First-principles data

DFT-r2SCAN predicts that Cs2CuAlCl6 (space group #225) has a calculated lowest direct band-gap energy E_dir of 1.158 eV.